Crystal  Case  Method  E_def(surface) [eV]  Molecular deformation energy on adsorption [eV]  Interaction energy between the distorted adsorbate and distorted surface [eV]  ΔE_c,nl on adsorption (nonlocal dispersion term) [eV]  ZPE change on adsorption [eV]  Highest harmonic wavenumber of the adsorbate [1/cm]
ZrCl4 adsorbed on bare α-quartz SiO2(0001), closed by siloxane bridges  coverage 0.70 per nm², intact  r2SCAN+rVV10  0.01  0.01  -0.42  -0.29  0.01  423